DFT results

Task: estimate the DFT-PBEsol result for cubic Zr4ON3 (Pm-3m).
Answer: rigidity modulus 139 GPa and tensile modulus 355 GPa

Q: What does DFT (r2SCAN) give for trigonal ZnAl2P2S (P3m1)?
A: The rigidity modulus is 46 GPa and the tensile modulus is 116 GPa.

Q: What does DFT (r2SCAN) give for triclinic Na14Cd3Sb4O20 (P-1)?
A: The rigidity modulus is 45 GPa and the tensile modulus is 114 GPa.

Q: What does DFT (r2SCAN) give for Ta3W12MoN24 (P-31m)?
A: The rigidity modulus is 196 GPa and the tensile modulus is 474 GPa.

Q: What does DFT (r2SCAN) give for orthorhombic Ca3ZrTi2N6 (Pmmn)?
A: The rigidity modulus is 41 GPa and the tensile modulus is 110 GPa.

Task: estimate the r²SCAN+rVV10 result for CsNb3Sb5 (P6/mmm).
Answer: rigidity modulus 19 GPa and tensile modulus 48 GPa

Task: estimate the r²SCAN+U result for orthorhombic Ba2Sr2NiFeMo2O12 (Pmmm).
Answer: rigidity modulus 58 GPa and tensile modulus 153 GPa

Task: estimate the DFT (r2SCAN) result for Li3Hf6N8 (P-3m1).
Answer: rigidity modulus 120 GPa and tensile modulus 293 GPa

Task: estimate the DFT (r2SCAN) result for Ni3Al2 (I4/mmm).
Answer: rigidity modulus 65 GPa and tensile modulus 174 GPa

Task: estimate the r²SCAN+rVV10 result for trigonal TlPa2O6 (P-3m1).
Answer: rigidity modulus 51 GPa and tensile modulus 136 GPa

Q: What does DFT (r2SCAN) give for CdTeO4 (Pbcn)?
A: The rigidity modulus is 45 GPa and the tensile modulus is 119 GPa.

Q: What does DFT (r2SCAN) give for orthorhombic Cs2SrI4 (Pbam)?
A: The rigidity modulus is 5 GPa and the tensile modulus is 12 GPa.